DFT results

[DFT (r2SCAN)] CuAl [No. 12], off-center N on Cu's site, the 4i Cu site whose nearest neighbor is Al at 2.38 Å, cell with β = 125° (remark: not checked against measurements): ΔEf relative to the most stable N site (Cu-rich limit set by E_f = 0 for a native defect) = 0.00 eV, ΔEf relative to the most stable N site (Al-rich limit set by E_f = 0 for a native defect) = 0.00 eV, relative formation energy of N (most stable site = 0) at chemical potentials midway between the two limits = 0.00 eV
[PBE0-D3(BJ)//ωB97X-D3(BJ)] gas-phase dissociative electron attachment e⁻ + ZnCl2(SMe2) → ZnCl(SMe2)⁻ (as loosely held pieces) + Cl (remark: not checked against measurements): 0 K thermochemical threshold energy = 2.73 eV
[ωB97M-V//ωB97X-D3(BJ)] gaseous IrOCl3, name: trichlorooxoiridium (remark: a ground state's spin is unsure): Ir 5d character of the added electron's orbital in the geometry-optimised anion = 51 %, O 2p character of the added electron's orbital in the geometry-optimised anion = 25 %, Cl 3p character of the added electron's orbital in the geometry-optimised anion = 23 %, root-mean-square (RMS) radius of the orbital occupied by the extra electron in the geometry-optimized anion = 1.7 Å
[optB88-vdW//rev-vdW-DF2] Langmuir–Hinshelwood reaction between NH3* and I* giving NH2* and HI* on Si-terminated TiSi(210) (axis convention b < c < a) (remark: the same calculation in rev-vdW-DF2 missed its lab check; a lower minimum lies just before the saddle): Ea relative to separately adsorbed reactants = 1.67 eV
[rev-vdW-DF2] conversion of surface-bound cyclo[CH(O)CH2CH2CHCHCH2CH2CH] to cyclo[CCH2CH2CH(O)CHCH2CH2CH] by O adatoms, with OH* as co-product, on Ru(0001) (remark: not checked against measurements): ΔEr (each adsorbed species calculated separately) = 0.27 eV
[r2SCAN + defect scattering theory] RhAl [No. 221], Al_{i} center (remark: not checked against measurements; a host atom left its site as it relaxed): residual resistivity increase per at.% of defects, dilute limit = 27.1 μΩ cm per at.%
[DFT (r2SCAN)] amorphous phase of InGaZnO4 (270 K/ps quench), O atom (bonded to 1 In, 2 Ga and 1 Zn; 2.90 Å from the defect) at an O vacancy (charge 0; the missing O was bonded to 2 In and 1 Ga; nearest metals Ga at 1.7 Å, In at 2.0 Å, In at 2.5 Å, Zn at 2.9 Å and In at 3.0 Å) (remark: not checked against measurements; a learned potential made the glass; with the core hole its sign may differ): initial-state O 1s core-level binding energy shift relative to the O average in the defect-free film = 0.71 eV, change in the atom's initial-state O 1s binding energy on introducing the defect = 0.05 eV
[rev-vdW-DF2] decomposition of surface-bound Al(CH3CH(CH2)CH3)(C5H5) into adsorbed Al(CH3CH(CH2)CH3) and cyclopentadienyl fragments on the (110) face of CoAl terminated by aluminum and cobalt: breaking Al-C bond distance at the TS = 2.74 Å, ν‡ (magnitude of the imaginary frequency, fixed slab) = 135 cm⁻¹, net Bader charge of the adsorbate at the transition state = 0.10 e, zero-point energy contribution to the forward activation barrier = -0.01 eV